Computed values

Q: What does GGA-PBEsol give for orthorhombic tungsten(VI) sulfide (Pmma, #51)?
A: The highest Gamma-point phonon wavenumber of the calculated cell is 537.0 1/cm.

Q: What does r²SCAN give for monoclinic La4S2TeSeH4 (C2/m, #12) ((010) biaxial strain, ε_∥ = +1.5%, ε_⊥ = 0) (remark: without LO-TO splitting)?
A: The highest-frequency Γ mode without LO–TO splitting is 1019 1/cm.

Task: estimate the TM result for Pb2TaO4 (I4/mmm) (at 2 GPa).
Answer: volume 15.0 Å^3/atom

Task: estimate the GGA-PBEsol result for triclinic Hg2Zn3CdSe6 (P1, #1).
Answer: polycrystalline shear wave velocity 1.778 km s⁻¹ and Θ_D (elastic) 202.6 K

Q: What does r²SCAN give for cuprite red copper oxide (remark: without LO-TO splitting)?
A: The highest-frequency Γ mode without LO–TO splitting is 646 1/cm.
Experimentally, it has a highest zone-centre phonon of 79 meV (Γ4- (Γ15-) mode).

Task: estimate the GGA-PBEsol result for orthorhombic La2AlGe (Amm2, #38) (remark: without LO-TO splitting).
Answer: highest-frequency Γ mode without LO–TO splitting 282 1/cm

Task: estimate the r2SCAN+SOC result for cubic TiCuRhGa (F-43m, #216).
Answer: formation energy -0.56 eV atom⁻¹

Task: estimate the r2SCAN+rVV10 result for trigonal GeSb4Se7 (P-3m1, #164).
Answer: formation energy -0.26 eV atom⁻¹

Task: estimate the r²SCAN result for cubic Sc2CuPd (Fm-3m, #225) (remark: without LO-TO splitting).
Answer: highest-frequency Γ mode without LO–TO splitting 243 1/cm

Q: What does GGA-PBEsol give for cubic trichromium silicide (Pm-3n, #223) (-3.6% biaxial strain parallel to (110))?
A: The lowest optical phonon frequency at Γ (imaginary shown as negative) is 218.3 1/cm.

Q: What does r²SCAN give for hexagonal Hf2Zr3TiN6 (P-62m, #189)?
A: The electrical resistivity at 300 K is 24.7 μΩ cm.

Q: What does GGA-PBEsol give for monoclinic Al4Se3O2 (C2/m, #12)?
A: The formation energy is -1.29 eV atom⁻¹.

Task: estimate the r²SCAN result for monoclinic Ti4TaWAl6 (C2/m, #12).
Answer: electronic density of states near the Fermi level (within about 0.4 eV) 0.623 states/eV per atom

Q: What does GFN1-xTB (tight binding) give for monoclinic AlB3P3As (Pm, #6)?
A: The theoretical E_g is 0.46 eV.

Task: estimate the PET-OMAD-S+D3(BJ) (machine-learned potential) result for tetragonal Ga2SiTe (I-42d, #122) (remark: without LO-TO splitting).
Answer: highest-frequency Γ mode without LO–TO splitting 414 1/cm

Q: What does DFT-LDA give for tetragonal MgB2GeN4 (I-42m, #121) (-1.2% strain applied along the [100] axis)?
A: The theoretical smallest direct gap is 3.271 eV.